First-principles data

Formula & Space group & Theory & Interband ε2 (0.5 eV) & Interband ε2 (0.75 eV) & Interband ε2 (1 eV) & Interband ε2 (1.25 eV) & Interband ε2 (1.5 eV) & Interband ε2 (2 eV) \\
\hline
Zr3NbSb & C2/m & r2SCAN meta-GGA & 52 & 48 & 43 & 34 & 36 & 26 \\
In2AuHf & #123 & r2SCAN meta-GGA & 21 & 22 & 26 & 19 & 20 & 28 \\